Simulation summary

HSE06 with spin-orbit coupling where it matters, at 300 K predicts that NaLiCa4Sb2O2 (#123) has a hole density-of-states effective mass (HSE06) of 0.29 m_0 and an electron density-of-states effective mass (HSE06) of 0.24 m_0.